First-principles data

Ni7 P2 Sn1 [I4/mmm, tetragonal]; DFT (r2SCAN); shear modulus 73.1 GPa; Young's modulus 195 GPa; Poisson ratio 0.33; hydrostatic bulk modulus 193 GPa; universal anisotropy index 0.35
Ca2CuZn4Si3 [P-4m2]; DFT (r2SCAN); shear modulus 35.6 GPa; universal anisotropy index 0.95
PtAuSbO6 [C2/c]; DFT (r2SCAN); shear modulus 58.0 GPa; Young's modulus 150 GPa; Poisson ratio 0.29; density 9.04 g/cm³; hydrostatic bulk modulus 94.3 GPa; universal anisotropy index 2.3
Al7 Pt1 Sr2 [P-4m2, tetragonal]; DFT (r2SCAN); shear modulus 23.5 GPa; Young's modulus 63.3 GPa; universal anisotropy index 1.2
Sc5AlSn3 [P63/mcm]; DFT (r2SCAN); shear modulus 44.0 GPa; Young's modulus 111 GPa; Poisson ratio 0.26; universal anisotropy index 0.03
Al1 Cu2 Se4 Sn1 [I-42m, tetragonal]; DFT (r2SCAN); shear modulus 8.8 GPa; Young's modulus 25.2 GPa; universal anisotropy index 19
Ga5 Sr2 Zn3 [P-4m2, tetragonal]; DFT (r2SCAN); shear modulus 27.1 GPa; universal anisotropy index 0.25
La2 Mn1 Pd3 Sn4 [P-4m2, tetragonal]; DFT (r2SCAN); shear modulus 18.1 GPa; Young's modulus 50.9 GPa; universal anisotropy index 2.4
Ir3 Rh1 Y4 [P4/mmm, tetragonal]; DFT (r2SCAN); shear modulus 44.5 GPa; Young's modulus 120 GPa; Poisson ratio 0.35; density 10.8 g/cm³; hydrostatic bulk modulus 132 GPa; universal anisotropy index 0.22
Ca1 In1 Zn3 [Cmme, orthorhombic]; DFT (r2SCAN); shear modulus 24.4 GPa; universal anisotropy index 0.49
SrPd2GaSn [P4/nmm]; DFT (r2SCAN); shear modulus 13.9 GPa; Young's modulus 39.4 GPa; Poisson ratio 0.42; universal anisotropy index 2.3
Cr2 Hf1 S6 Sc1 [R3, rhombohedral]; DFT (r2SCAN); shear modulus 18.3 GPa; Young's modulus 51.4 GPa; universal anisotropy index 4.2
Li2 Nb1 O3 [P-1, triclinic]; DFT (r2SCAN); shear modulus 87.7 GPa; Young's modulus 215 GPa; Poisson ratio 0.22; density 4.57 g/cm³; hydrostatic bulk modulus 115 GPa; universal anisotropy index 1.1
B1 Ni6 Sc2 [Fm-3m, cubic]; DFT (r2SCAN); shear modulus 30.9 GPa; Young's modulus 87.5 GPa; universal anisotropy index 1.1
Ba6Ni25S27 [Pm-3m]; DFT (r2SCAN); shear modulus 17.9 GPa; Young's modulus 49.5 GPa; Poisson ratio 0.38; universal anisotropy index 0.03
Sr2Pd4AgSn3 [P-4m2]; DFT (r2SCAN); shear modulus 11.4 GPa; Young's modulus 32.7 GPa; universal anisotropy index 1.3